Task: estimate the PBEsol result for trigonal CsZnGaF₆ (cesium zinc gallium fluoride) in P312 (remark: doubtful).
Answer: direction-averaged hole mass mh (harmonic mean) 5.319 m₀

Task: estimate the r2SCAN+D3(BJ) result for orthorhombic PtF₂Br₂ in Cmmm (remark: doubtful).
Answer: direction-averaged hole mass mh (harmonic mean) 1.163 m₀

Task: estimate the PBEsol result for Rb2Ga2Br5Cl in P1 (remark: doubtful).
Answer: direction-averaged hole mass mh (harmonic mean) 1.889 m₀

Q: What does SCAN+rVV10 give for tetragonal Na₂ZnSiSe₄ in I4̄?
A: The direction-averaged hole mass mh (harmonic mean) is 0.556 m₀.